Simulation summary

zinc monoxide, (100)-oriented film, about 11 Å thick, with Cd for the outermost Zn by DFT-PBEsol -> mean distance to the nearest neighbour 1.945 Å, height between the outermost atoms 9.651 Å, distance from a replaced site to the nearest atom of the rest of the film 2.045 Å
(101) dicobalt boride surface (space group No. 140), 4.8 Å film by optB88-vdW -> calculated band gap 0.00 eV; vs observed: bulk Co2B (I4/mcm): band gap 0 eV (a metal, no gap)